gas-phase dissociation ZnHPh → ZnH + Ph by r²SCAN-D4//ωB97X-D3(BJ) (remark: not checked against measurements) => D_0 3.26 eV